Computed values

orthorhombic Ca2ZnAsP in Cmc21, no. 36 was studied in HSE, where its electronic permittivity equals 8.35, its refractive index equals 2.89, its birefringence equals 0.040, its reflectance below the gap equals 0.236 and its electronic polarisability equals 19.4 Å³ per formula unit.
Within HSE, anhydrite (CaSO4) in Cmcm is found to have an electronic permittivity of 2.52, a refractive index of 1.59, a birefringence of 0.052, a reflectance below the gap of 0.051 and an electronic polarisability of 6.10 Å³ per formula unit. In the lab, it shows an electronic permittivity of 2.5 (anhydrite, polycrystal, at optical frequencies), a refractive index of 1.57 (anhydrous) and a size of the birefringence of 0.044 (anhydrite, at 589 nm).
trigonal Sr3ZnNb2O9 in P-3m1, no. 164 was studied in r²SCAN (remark: has imaginary modes), where its electronic permittivity equals 4.47, its refractive index equals 2.12, its birefringence equals 0.026, its reflectance below the gap equals 0.128, its electronic polarisability equals 24.9 Å³ per formula unit and its highest polar longitudinal frequency equals 849 cm-1.
Be2SnSiP4 in I-4 was studied in r²SCAN, where its electronic permittivity equals 9.33, its ionic permittivity equals 1.64, its refractive index equals 3.05, its birefringence equals 0.046, its reflectance below the gap equals 0.257 and its electronic polarisability equals 25.6 Å³ per formula unit.
defect chalcopyrite HgGa2Se4 was studied in r²SCAN and r²SCAN+rVV10, where its electronic permittivity equals 7.60, its ionic permittivity equals 4.69, its refractive index equals 2.76, its birefringence equals 0.063, its reflectance below the gap equals 0.219 and its electronic polarisability equals 29.3 Å³ per formula unit.
α-Cu2P2O7 was studied in HSE, where its electronic permittivity equals 3.06, its refractive index equals 1.75, its birefringence equals 0.157, its reflectance below the gap equals 0.074 and its electronic polarisability equals 12.0 Å³ per formula unit.
Within r²SCAN, hexagonal Ba5Re3O15Cl in P63cm, no. 185 is found to have an electronic permittivity of 3.58, an ionic permittivity of 8.04, a refractive index of 1.89, a birefringence of 0.061, a reflectance below the gap of 0.095 and an electronic polarisability of 44.9 Å³ per formula unit.
Within HSE, monoclinic Ca6Te5 in C2/m, no. 12 is found to have an electronic permittivity of 7.88, a refractive index of 2.81, a birefringence of 0.039, a reflectance below the gap of 0.225 and an electronic polarisability of 61.7 Å³ per formula unit.
tetragonal KAgSe in P4/nmm, no. 129 was studied in HSE, where its electronic permittivity equals 5.20, its refractive index equals 2.28, its birefringence equals 0.213, its reflectance below the gap equals 0.152 and its electronic polarisability equals 10.6 Å³ per formula unit.
tetragonal Ba2YTaO6 in I4/m, no. 87 was studied in HSE, where its electronic permittivity equals 4.05, its refractive index equals 2.01, its birefringence equals 0.009, its reflectance below the gap equals 0.113 and its electronic polarisability equals 18.2 Å³ per formula unit.
Within HSE, Th(SeO3)2 in P21/c is found to have an electronic permittivity of 3.44, a refractive index of 1.85, a birefringence of 0.088, a reflectance below the gap of 0.090 and an electronic polarisability of 15.0 Å³ per formula unit.
Within HSE, rhombohedral Y3ZrO6 in R-3, no. 148 is found to have an electronic permittivity of 6.07, a refractive index of 2.46, a birefringence of 0.912, a reflectance below the gap of 0.178 and an electronic polarisability of 21.7 Å³ per formula unit.
orthorhombic Rb2P2S6 in Immm, no. 71 was studied in r²SCAN and r²SCAN+rVV10, where its electronic permittivity equals 3.85, its ionic permittivity equals 2.06, its refractive index equals 1.96, its birefringence equals 0.225, its reflectance below the gap equals 0.106 and its electronic polarisability equals 31.0 Å³ per formula unit.
Within HSE, Er2Ti2O7 in Fd-3m is found to have an electronic permittivity of 4.87, a refractive index of 2.21, a birefringence of 0.000, a reflectance below the gap of 0.142 and an electronic polarisability of 17.0 Å³ per formula unit.
LaScIrO6 in P-31c was studied in HSE, where its electronic permittivity equals 5.30, its refractive index equals 2.30, its birefringence equals 0.194, its reflectance below the gap equals 0.155 and its electronic polarisability equals 17.6 Å³ per formula unit.
paraelectric LiTaO3 was studied in HSE, where its electronic permittivity equals 4.54, its refractive index equals 2.13, its birefringence equals 0.071, its reflectance below the gap equals 0.130 and its electronic polarisability equals 6.85 Å³ per formula unit. In the lab, LiTaO3 (R3c) shows an electronic permittivity of 4.497 (single crystal, in the basal plane, 300 K, polarized infrared reflectivity), a refractive index of 2.176 (single crystal, n0) and a size of the birefringence of 0.006 (single crystal, at 589 nm).
Within HSE, monoclinic SrZrSiO5 in C2/c, no. 15 is found to have an electronic permittivity of 3.28, a refractive index of 1.81, a birefringence of 0.082, a reflectance below the gap of 0.083 and an electronic polarisability of 11.1 Å³ per formula unit.
Ga4As3P in P-43m was studied in r²SCAN, where its electronic permittivity equals 10.9, its ionic permittivity equals 1.99, its refractive index equals 3.30, its birefringence equals 0.000, its reflectance below the gap equals 0.287 and its electronic polarisability equals 32.4 Å³ per formula unit. Measurements on GaAs0.75P0.25 (alloy) find a refractive index of 3.45 (polycrystal, at 780 nm, 87 K, Se- or Te-doped, n~1e18 cm-3). Measurements on GaP0.25As0.75 (alloy) find an electronic permittivity of 10.087 (single crystal, 87 K, infrared optical measurement).
monoclinic DyTiO3Cl in C2/m, no. 12 was studied in HSE, where its electronic permittivity equals 4.03, its refractive index equals 2.01, its birefringence equals 0.099, its reflectance below the gap equals 0.112 and its electronic polarisability equals 10.7 Å³ per formula unit.
Within HSE, triclinic Bi2S6O21 in P-1, no. 2 is found to have an electronic permittivity of 2.86, a refractive index of 1.69, a birefringence of 0.060, a reflectance below the gap of 0.066 and an electronic polarisability of 35.8 Å³ per formula unit.
Within HSE, triclinic ZnInGaTeS3 in P1, no. 1 is found to have an electronic permittivity of 6.00, a refractive index of 2.45, a birefringence of 0.060, a reflectance below the gap of 0.177 and an electronic polarisability of 25.9 Å³ per formula unit.
orthorhombic Mn3Sb2O4I4 in Cmce, no. 64 was studied in HSE, where its electronic permittivity equals 4.45, its refractive index equals 2.11, its birefringence equals 0.161, its reflectance below the gap equals 0.127 and its electronic polarisability equals 42.3 Å³ per formula unit.
Within HSE, columbite-type NiV2O6 is found to have an electronic permittivity of 6.28, a refractive index of 2.51, a birefringence of 0.180, a reflectance below the gap of 0.184 and an electronic polarisability of 13.5 Å³ per formula unit.
orthorhombic Rb2CuTaS4 in Fddd, no. 70 was studied in HSE, where its electronic permittivity equals 3.86, its refractive index equals 1.97, its birefringence equals 0.306, its reflectance below the gap equals 0.106 and its electronic polarisability equals 25.6 Å³ per formula unit.
inverse perovskite LiBaH3 was studied in r²SCAN, where its electronic permittivity equals 4.49, its ionic permittivity equals 9.25, its refractive index equals 2.12, its birefringence equals 0.000, its reflectance below the gap equals 0.129 and its electronic polarisability equals 8.21 Å³ per formula unit.
Within r²SCAN+U and HSE06, rhombohedral YScCr2O6 in R3, no. 146 is found to have an electronic permittivity of 4.59, an ionic permittivity of 9.60, a refractive index of 2.14, a birefringence of 0.043, a reflectance below the gap of 0.132 and an electronic polarisability of 14.2 Å³ per formula unit.
Within HSE, monoclinic UMo5O16 is found to have an electronic permittivity of 6.00, a refractive index of 2.45, a birefringence of 0.612, a reflectance below the gap of 0.176 and an electronic polarisability of 43.8 Å³ per formula unit.
CsSmMnSe3 in Cmcm was studied in r²SCAN+rVV10 and HSE06, where its electronic permittivity equals 4.95, its ionic permittivity equals 5.11, its refractive index equals 2.22, its birefringence equals 0.328, its reflectance below the gap equals 0.144 and its electronic polarisability equals 25.3 Å³ per formula unit.
trigonal YCu3S3 in P-31m, no. 162 was studied in HSE, where its electronic permittivity equals 7.49, its refractive index equals 2.74, its birefringence equals 0.142, its reflectance below the gap equals 0.216 and its electronic polarisability equals 19.9 Å³ per formula unit.
cubic double perovskite Ba2BiTaO6 was studied in HSE, where its electronic permittivity equals 4.75, its refractive index equals 2.18, its birefringence equals 0.000, its reflectance below the gap equals 0.138 and its electronic polarisability equals 21.1 Å³ per formula unit.
Within r²SCAN and HSE06, triclinic AgAuF5 in P-1, no. 2 is found to have an electronic permittivity of 3.48, an ionic permittivity of 2.03, a refractive index of 1.86, a birefringence of 0.595, a reflectance below the gap of 0.091 and an electronic polarisability of 11.6 Å³ per formula unit.
orthorhombic SrSi2B2O8 in Pnma, no. 62 was studied in HSE, where its electronic permittivity equals 2.60, its refractive index equals 1.61, its birefringence equals 0.007, its reflectance below the gap equals 0.055 and its electronic polarisability equals 12.0 Å³ per formula unit. When SrSi2B2O8 (Pnma) is measured, the refractive index is 1.597 (at 589 nm, least principal value).